Simulation summary

Sn3SiGe4 (space group Amm2)
functional: MACE-MPA-0 (machine-learned potential)
energy relative to the composition-weighted average of SnGe and SiGe in their Fmmm forms: 26.85 meV per atom

orthorhombic ordered Sn$_{0.25}$Si$_{0.25}$Ge$_{0.5}$ (space group Fmm2)
functional: PBEsol
remark: doubtful: it includes the strain energy of another functional's geometry
energy relative to the composition-weighted average of SnGe and SiGe in their Fmmm forms: 25.12 meV per atom